| Compound | Space group | Theory | Result |
|---|---|---|---|
| NbW6Zr | P4/mmm | r2SCAN | average interband ε₂ between 800 and 2500 nm 32 |
| BiCl2F6Pa | Pmmn | r²SCAN+rVV10 | electric field gradient Vzz at Cl 16.8 ×10²¹ V/m²; ηQ(Cl) 0.14; Cl quadrupolar coupling magnitude 33.1 MHz; highest nuclear quadrupole resonance frequency of chlorine 16.6 MHz |
| CF3InO3S | P-1 | r²SCAN+rVV10 | average QTAIM charge of In 0.92 e; average QTAIM charge of C 1.86 e; average QTAIM charge of S 3.45 e; average QTAIM charge of O -1.40 e; average QTAIM charge of F -0.67 e |
| CaHK3O8P2 | C2/m | r2SCAN | electric field gradient Vzz at Ca 0.39 ×10²¹ V/m²; ηQ(Ca) 0.88; Ca quadrupolar coupling magnitude 0.389 MHz; highest nuclear quadrupole resonance frequency of calcium 0.077 MHz; electric field gradient Vzz at H 0.28 ×10²¹ V/m²; ηQ(H) 0.98 |
| Ra2LaPaO6 | C2/m | r2SCAN | splitting of the top two valence bands 0.02 eV |
| Au3CsK2 | P4/mmm | r2SCAN | r2SCAN Eg w/o SOC 0.25 eV |
| TlBeGaBr4 | P21/m | r²SCAN+rVV10 | CBM effective mass 0.57 m_e |
| BrGeI | P3m1 | r²SCAN+rVV10 | distance between the nearest germanium and bromine atoms 2.84 Å; distance between the nearest germanium and iodine atoms 2.98 Å |